Compound & Symmetry & Case & Functional & Remark & Result \\
\hline
GaAlSb2 & P-4m2 & interstitial Ar, an ordered alloy & r²SCAN+rVV10 with HSE06 band edges & a lower state may be missing & only stable charge state q 0.00 e \\
greenockite (cadmium sulfide) & - & calcium on the cadmium site (CaCd) & HSE06 & - & only stable charge state q 0.00 e \\
GaAl₃P₄ (gallium aluminum phosphide) & #215 & antimony on the phosphorus site (SbP), ordered phase of the alloy & r²SCAN with HSE06 band edges & - & only stable charge state q 0.00 e \\
wurtzite InN & P63mc & Ba on In's site & r²SCAN with HSE06 band edges & a further charge may be stable; this method missed its lab check & only stable charge state q 0.00 e \\
Ga₇AlAs₈ (gallium aluminum arsenide) & #216 & erbium on the gallium site (ErGa), ordered alloy, 24g site, CN = 4 (As), mean bond 2.46 Å & HSE06 & - & only stable charge state q 0.00 e \\
rock-salt lead selenide & - & cadmium on the lead site (CdPb) & HSE06 & this method missed its lab check & only stable charge state q 0.00 e \\
interstitial Co inside the layer in free-standing monolayer 1T-HfS2 & - & - & dielectric-dependent range-separated hybrid r²SCAN & a further charge may be stable & unique stable charge state 0.00 e \\